Computed values

Formula	Case	Method	Remark	Generalized stacking fault energy (enthalpy) relative to AbA BcB [meV per unit cell]	d_int (distance between the layers' facing atomic planes) [Å]
a parallel bilayer of H-MoTe2 in AbA AbA stacking	under a vertical pressure of 1 GPa, sites lettered from the bottom, anions in capitals	LDA	not checked against measurements	142.88	3.991